Calculated properties

Crystal	Case	Theory	Remark	Impurity segregation energy from substitutional solution in bulk ruthenium, energetically most favourable site (negative if bound) [eV]
In at the (10-12)[1-210] symmetric tilt grain boundary of hcp Ru	solute coverage of one atom per 0.69 nm²	r2SCAN meta-GGA	this method missed its lab check	-0.68